Simulation summary

reaction RuCp2* → Ru(Cp)* + (Cp)* on Ru(10-11) / harmonic transition-state theory on r2SCAN+rVV10//rev-vdW-DF2 (remark: the same calculation in rev-vdW-DF2 missed its lab check on barriers; the saddle is mainly another motion than the bond's breaking) / log10 of the rate constant of the forward reaction in s⁻¹ at 200 °C: -0.1 / log10 of the rate constant of the forward reaction in s⁻¹ at 300 °C: 2.1 / log10 of the rate constant of the forward reaction in s⁻¹ at 400 °C: 3.7 / 300 °C reverse rate constant per site at unit coverages, log10(k/s⁻¹): -26.4 / log₁₀ of the surface reaction probability per collision from the gas phase at 300 °C: -0.2
reaction Mo((CH3)3CN)2(C2H5)Cl* + H* → Mo((CH3)3CN)2Cl* + C2H6* on Mo(110) / harmonic transition-state theory on r2SCAN+rVV10//rev-vdW-DF2 (remark: the same calculation in rev-vdW-DF2 missed its lab check on barriers; a bond is so stretched that an adsorbate may be little more than its pieces; the barrier may be far too high, as the path may not begin at the reactant's lowest pose) / base-10 logarithm of the per-site forward rate constant in s⁻¹ at 200 °C and unit coverages: 0.3 / base-10 logarithm of the per-site forward rate constant in s⁻¹ at 300 °C and unit coverages: 2.5 / base-10 logarithm of the per-site forward rate constant in s⁻¹ at 400 °C and unit coverages: 4.0